Calculated properties

Crystal	Space group	Method	Remark	Result
ScZrTi2As2	I4mm	r2SCAN	-	magnetization M 0.00 Bohr magnetons per atom
C16H24N6O8	P-1	r2SCAN+rVV10	-	C24 16.0 GPa; C25 14.1 GPa; C26 2.8 GPa; C34 25.9 GPa; C35 27.9 GPa; C36 10.9 GPa
Ca4Au3Ge	Pmm2	r2SCAN	metallic, and in good metals electrons carry most of the heat	bulk modulus divided by modulus of rigidity 2.41; longitudinal sound velocity 3.43 km s⁻¹; sound velocity v_T (shear mode) 1.77 km s⁻¹; mean acoustic wave velocity 1.99 km s⁻¹; T_Debye 202 K; κ_min 0.45 W/(m·K)
Au5Bi6	C2/m	r2SCAN+rVV10	-	reflectivity (450 nm) 72 %; reflectivity (550 nm) 72 %; reflectivity (633 nm) 74 %; reflectivity (650 nm) 74 %
Rb2ScF5	C2/m	r2SCAN	-	distance between the nearest scandium and fluorine atoms 1.97 Å; distance between the nearest rubidium and fluorine atoms 2.79 Å
LaAu(CO3)2	C2/c	r2SCAN shifted to the HSE06 gap	-	n_∞ 1.80; high-frequency dielectric constant ε_∞ 3.23; n(589 nm) 1.83; Δn (long-wavelength limit) 0.100; birefringence (λ = 589 nm) 0.106; Abbe coefficient 39
Rh5CuZn2B2	P4/mbm	r2SCAN	-	mean Rh Bader volume 15.2 Å3; mean Cu Bader volume 10.8 Å3; mean Zn Bader volume 11.0 Å3; mean B Bader volume 6.3 Å3
MgZnW2N4	P-3m1	r2SCAN shifted to the HSE06 gap	-	n_∞ 3.18; high-frequency dielectric constant ε_∞ 10.1; n(589 nm) 3.48; Δn (long-wavelength limit) 0.609; birefringence (λ = 589 nm) 0.859; photon energy hν at the 1 per micron onset of direct absorption 2.64 eV
LiHgBr3	Cmc21	HSE06	-	computed band gap 2.89 eV
Tl3DyTm2Se6	C2/m	r2SCAN+rVV10	-	electron effective mass m* 0.84 m0
CrV16O41	Pmm2	r2SCAN+U+rVV10 shifted to the HSE06 gap	-	n_∞ 2.67; high-frequency dielectric constant ε_∞ 7.12; n(589 nm) 2.42; Δn (long-wavelength limit) 0.333; birefringence (λ = 589 nm) 0.190; photon energy hν at the 1 per micron onset of direct absorption 0.66 eV
Ba3(BO3)(PO4)	P63mc	r2SCAN	-	band gap pressure coefficient 25.0 meV/GPa; computed volumetric deformation potential of the energy gap -1.73 eV; computed rate of change of the minimum vertical gap with the natural logarithm of volume -1.73 eV; bulk modulus (K) 69.4 GPa